DFT results

A neutral O interstitial in Ga6P5As (P3m1) (36-atom cell) was studied in DFT-LDA, where its calculated widest gap near the Fermi level equals 0.755 eV and its calculated gap between filled and empty levels equals 0.755 eV.

Ta2SnSe6 (C2/m) was studied in PBE+D3(BJ), where its mean spacing of the layers equals 5.828 Å.

MoTaW (Fmm2) was studied in GGA-PBEsol, where its density of states within about 0.2 eV of the Fermi level equals 0.476 states/eV per atom.

AlAsBSb (R3m) was studied in r²SCAN, where its calculated band gap equals 0.88 eV.